MgMoN2 (P63/mmc), +1% uniaxial strain along [0001]; vdW-DF-C09; ΔE vs. the undeformed cell 1.495 meV per atom; applied uniaxial stress (σ > 0 for tension) 4.931 GPa
MgScPdSn (F-43m, no. 216); HISS (remark: without LO-TO splitting); maximum zone-center phonon frequency (no LO-TO splitting) 236 cm-1
strontium peroxide (Immm, no. 71); PBEsol; lowest zone-center optical phonon frequency (negative if imaginary) 182.2 cm-1
KLuO2 (P63/mmc, no. 194), sheared by +4.5% between the [1-100] and [11-20] axes; MACE-MPA-0 (machine-learned potential); ΔE vs. the undeformed cell 6.704 meV per atom; shear stress σs 3.092 GPa